Calculated properties

formula & symmetry & system & functional & remark & substitutional energy [eV] \\
\hline
SrMgInAl2 & Imm2 & Ba substituting for Sr, 1 in 9 & r2SCAN+SOC & - & -0.04 \\
Al₅W & P6₃22 & Li_{W} center, 1 out of 8 & rev-vdW-DF2 & doubtful: it includes the strain energy of another functional's geometry & 1.24 \\
Ga₂Ni₄La₃ & C2/m & Al_{Ga} center, 1 out of 6 & GGA-PBEsol & - & 0.16 \\
In3AlAs2Sb2 & Cm & Si substituting for Sb (site 1 of 4), 1 in 8 & r2SCAN+D3(BJ)-ATM & doubtful: it includes the strain energy of another functional's geometry & 1.19 \\
ZrSn2S2Se4 & P3m1 & Pb substituting for Sn (next to 3 S and 3 Se), 1 in 8 & DFT-LDA & doubtful: it includes the strain energy of another functional's geometry & 1.13 \\
α-As2Te3 & C2/m & Y substituting for Te (site 3 of 3), 1 in 18 & HSE06+D3(BJ) & doubtful: it includes the strain energy of another functional's geometry & -2.12 \\
Zn₂GeSiP₄ & I-4 & Sn_{Si} center, 1 out of 4 & DFT-LDA & doubtful: it includes the strain energy of another functional's geometry & 0.84 \\
RbPS₃ & Immm & As_{P} center, 1 out of 8 & DFT-LDA & doubtful: it includes the strain energy of another functional's geometry & 1.22 \\
Ta₃Ti₅C₄ & Cm & Si_{C} center (next to 2 Ta and 4 Ti), 1 out of 8 & MS1 & doubtful: it includes the strain energy of another functional's geometry & 3.51 \\
Ta2Al & I41/amd & W substituting for Ta (next to 6 Al and 6 Ta), 1 in 16 & rev-vdW-DF2 & doubtful: it includes the strain energy of another functional's geometry & 0.66 \\
GeSi₇C₇Sn & P3m1 & In_{Si} center (site 4 of 7), 1 out of 21 & AM05 & doubtful: it includes the strain energy of another functional's geometry & 0.43 \\
BaCuSi2P3 & P21/m & Pb substituting for Si, 1 in 8 & r²SCAN & - & 1.61 \\